r²SCAN+rVV10 run on monoclinic (P21/c) Hf0.5Zr0.5O2 with Sn on 6.25% of the cation sites, clamped to the polar phase's (111) plane at -2% biaxial strain, in its own lowest orientation, one quasi-random Hf15Zr15Sn2O64 cell (remark: the monoclinic phase is strongly distorted) finished: mean qB(Sn) = 2.61 e, mean qB(Hf) = 2.73 e, mean qB(Zr) = 2.69 e, mean qB(O) = -1.35 e